Computed values

crystal	symmetry	system	functional	remark	isotropic HFCC of ²⁹Si [MHz]	anisotropic part b of the silicon-29 hyperfine interaction (where A∥ = a + 2b) [MHz]
diamond cubic Si	No. 227	complex formed by substitutional selenium and substitutional selenium (Se_Si–Se_Si), charge +1, spin 1/2, about D3d symmetry, nucleus: Si with 4 Si at 2.35 to 2.36 Å, 4.45 Å from the atom with the most spin, mean of 6 alike	PBEsol on HSE06 geometries	probably depends on the cell's size; sensitive to the k-mesh; rough, as it's sensitive to the k-mesh; the isotropic part lacks core polarization	-9.94	0.03
3C-SiC	F-43m	Mg on Si's site, 3C polytype, charge 0, spin 1, about C3v symmetry, nucleus: Si with 4 C at 1.84 to 1.89 Å, 1.84 Å from the atom with the most spin, mean of 3 alike	DD-PBE0 on HSE06 geometries	the isotropic part lacks core polarization	10.4	0.20